Calculated properties

* Ba$_{11}$AlSb$_{3}$As$_{6}$ in Iba2, orthorhombic: DFT-r2SCAN bulk modulus B 26 GPa
* RbTeO3 in I4mm, gap: HSE06, wavelength: 589, thickness: 500: an independent-particle absorption spectrum (r2SCAN, shifted to HSE06's gap) computed energy of the absorption threshold above the fundamental gap 1.43 eV, real part of the complex refractive index at 589 nm 2.54, birefringence at a wavelength of 589 nm 0.902